First-principles data

With SevenNet-l3i5 (machine-learned potential), we obtain for BiVSe4 (Pnna) an average volume per atom of 25.2 Å³ per atom.
With rev-vdW-DF2, we obtain for TiV3S5Te3 (P3m1) an average volume per atom of 20.4 Å³ per atom.
Calculations on Pd6NiBi (P4/mmm) with GGA-PBEsol yield an elastic constant C13 of 159.4 GPa, an elastic constant C33 of 188.9 GPa, an elastic constant C44 of 66.71 GPa, a largest local spin magnetic moment μ_spin of 0.693 Bohr magnetons, a magneto-crystalline anisotropy energy per atom (positive values indicate an easy axis) of -0.065 meV/atom and a magnetocrystalline anisotropy energy density (positive for an easy axis) of -0.684 MJ/m³.
Calculations on TiIrRhAl (I-4m2) (on the lattice of TiIrRhGa) with r²SCAN yield a theoretical electronic band gap of 0.00 eV.
Calculations on As2SSe2 (R-3m) (+1.2% uniaxial strain along [11-20]) with rev-vdW-DF2 yield a theoretical smallest valence-to-conduction band gap at the same k-point of 0.241 eV.
With LDA, we obtain for MgCdSe2 (P3m1) an average volume per atom of 26.1 Å³ per atom.
Calculations on C2H5N3S3 (Cc) with LDA yield an orientationally averaged effective hole mass (harmonic average) of 3.495 m_e.
Calculations on ScCoTiSi2 (C2/m) with PET-OMat-S (machine-learned potential) (remark: without LO-TO splitting) yield a highest Γ-point phonon frequency of 435 1/cm.
Calculations on Ti6Si2BC (C2/m) (+2% biaxial strain in the (001) plane) with r²SCAN yield a lattice constant a of 10.54 Å, a cell parameter along the b axis of 3.287 Å, a lattice constant c of 8.251 Å, a density ρ of 4.253 g/cm^3, a nearest-neighbor distance averaged over all atoms of 2.251 Å and a shortest Si–neighbor distance in the first coordination shell of 2.638 Å.
With TM, we obtain for Ti2Co3Al (P4/mmm) a density of states within about 0.2 eV of the Fermi energy of 0.475 states/eV per atom, an electron spin polarization in an energy window around E_F of 77.04 % and a largest local spin magnetic moment μ_spin of 1.055 Bohr magnetons.
With HSEsol, we obtain for CuCoSnSe4 (Imma) (+3% biaxial strain in the (001) plane) a theoretical electronic band gap of 0.81 eV.
Calculations on Ag4Cu5Al3 (P3m1) with r²SCAN yield a heat of formation of -0.02 eV per atom.
Calculations on HfO3 (Cmcm) (+1% biaxial strain in the (010) plane, other dimensions held) with HSE06+D3(BJ) yield a theoretical smallest valence-to-conduction band gap at the same k-point of 5.555 eV and a median optical transition energy E_med of 11.86 eV.
With GGA-PBEsol, we obtain for Ta2Co3NiSi4 (P-4m2) an electron spin polarization in an energy window around E_F of 2.61 %, a largest local spin magnetic moment μ_spin of 0.381 Bohr magnetons, a magneto-crystalline anisotropy energy per atom (positive values indicate an easy axis) of 0.011 meV/atom, a magnetocrystalline anisotropy energy density (positive for an easy axis) of 0.141 MJ/m³, an orbital part of the moment on the most strongly magnetic element of 0.012 Bohr magnetons and a G_Hill of 104.8 GPa.
Calculations on LuBiC3N6 (R3) (-1% biaxial strain in the (0001) plane) with HLE16 yield a m_e* of 1.20 m_e.
Calculations on Bi6O8Se (R-3) with GGA-PBEsol yield a m_e* of 0.42 m_e.
With GGA-PBEsol, we obtain for Ca3Ta2O3S4 (P63) a lattice constant a of 9.544 Å, a lattice constant c of 5.508 Å, a density ρ of 5.032 g/cm^3 and a nearest-neighbor distance averaged over all atoms of 2.223 Å.
With SCAN, we obtain for Ta3Au2 (I4/mmm) a density of states within about 0.2 eV of the Fermi energy of 0.587 states/eV per atom.
Calculations on Ta5Mn4Co (P4/mmm) with r²SCAN yield a net magnetic moment μ of 0.17 μB per atom.
With HSE, we obtain for TaPd9Ga2 (I4/mmm) (I4/mmm order with 56% unlike pairs) a theoretical electronic band gap of 0.00 eV.
Calculations on NbAg7 (Fm-3m) with r²SCAN (remark: doubtful: a missing or small moment may come from starting with too little spin, or none) yield a density of states within about 0.2 eV of the Fermi energy of 1.136 states/eV per atom.
With PET-OMat-S (machine-learned potential), we obtain for Ba3Sc2Cr2As2O5 (I4/mmm) a bulk modulus K of 91 GPa.
With r2SCAN+SOC, we obtain for Ti2RuNiBi2 (I-42d) (+1.6% biaxial strain in the (001) plane) a m_e* of 0.99 m_e.
Calculations on C8H14O6Se2 (P-1) with r2SCAN+D3(BJ)-ATM yield an orientationally averaged effective hole mass (harmonic average) of 3.999 m_e.
With TPSSh, we obtain for Sr5TaSb3O15 (P3m1) a theoretical electronic band gap of 2.36 eV.
With HLE16, we obtain for Cu2CoI4 (Fmm2) an orientationally averaged effective hole mass (harmonic average) of 1.163 m_e, a largest local spin magnetic moment μ_spin of 2.273 Bohr magnetons and a median optical transition energy E_med of 5.059 eV.
With HSEsol, we obtain for NbMo (C2/m) a bulk modulus K of 241 GPa.
With HSE06+D3(BJ), we obtain for CH3Cl3Sn (Pnma) (at 2 GPa) a theoretical electronic band gap of 5.00 eV.
With r²SCAN, we obtain for InCdTiCl6 (P312) an average volume per atom of 28.8 Å³ per atom.
Calculations on InGa3Al2N6 (C222) (-2% biaxial strain in the (001) plane) with r²SCAN yield a lattice constant a of 4.448 Å, a cell parameter along the b axis of 13.33 Å, a lattice constant c of 4.634 Å, a density ρ of 5.583 g/cm^3, a nearest-neighbor distance averaged over all atoms of 1.922 Å and a shortest N–neighbor distance in the first coordination shell of 1.888 Å.
With HISS, we obtain for HfTi3C2N2 (R-3m) a theoretical electronic band gap of 0.00 eV.
With OFR2, we obtain for Ta2Ni3 (P4/nmm) (-1% biaxial strain in the (001) plane) a density of states within about 0.2 eV of the Fermi energy of 0.474 states/eV per atom.